First-principles data

crystal	symmetry	system	functional	result
niobium(II) sulfide	Cm	-	GGA-PBEsol	density of states within about 0.2 eV of the Fermi level 0.293 states/eV per atom; mean Fermi velocity 2.309 10⁵ m/s
palladium platinum hydride PdPtH$_6$	R$\bar{3}$	biaxially strained by -0.8% in the (10$\bar{1}$0) plane	r²SCAN	density of states within about 0.2 eV of the Fermi level 0.125 states/eV per atom; energy relative to the unstrained cell 0.260 meV/atom; mean in-plane stress, positive in tension -0.605 GPa
calcium bismuth antimonide Ca$_2$BiSb$_2$	Immm	-	GGA-PBEsol	density of states within about 0.2 eV of the Fermi level 0.411 states/eV per atom
BaAg2Si2	I4/mmm	-1% biaxial strain in the (110) plane	HSE	density of states within about 0.2 eV of the Fermi level 0.319 states/eV per atom; energy relative to the unstrained cell 1.813 meV/atom; mean in-plane stress, positive in tension -1.347 GPa
Heusler MnFe$_2$Si	-	[001] axis strained uniaxially by +1.5%	DFT-LDA	density of states within about 0.2 eV of the Fermi level 1.004 states/eV per atom; mean Fermi velocity 1.331 10⁵ m/s; spin polarisation near the Fermi level 94.93 %; largest spin moment on one atom 2.265 μB
Ti$_4$InC$_2$P	P$\bar{6}$m2	-	HISS	density of states within about 0.2 eV of the Fermi level 0.360 states/eV per atom
Ga2NP	R3m	-	TASK	density of states within about 0.2 eV of the Fermi level 0.043 states/eV per atom
zirconium titanium selenide ZrTiSe$_4$	P2/m	-	DFT-LDA	density of states within about 0.2 eV of the Fermi level 0.238 states/eV per atom
Y2RuZn	P4/mmm	-	DFT-LDA	density of states within about 0.2 eV of the Fermi level 0.660 states/eV per atom
Sc2NiBi	Amm2	-	r²SCAN	density of states within about 0.2 eV of the Fermi level 0.491 states/eV per atom; mean Fermi velocity 3.214 10⁵ m/s
silver indium antimonide Ag$_5$InSb	P4/mmm	-	BEEF-vdW	density of states within about 0.2 eV of the Fermi level 0.343 states/eV per atom
intermetallic CaLa$_2$Ga$_3$	P4/mmm	[001] axis strained uniaxially by +2.4%	BEEF-vdW	density of states within about 0.2 eV of the Fermi level 0.831 states/eV per atom; uniaxial stress, positive in tension 0.630 GPa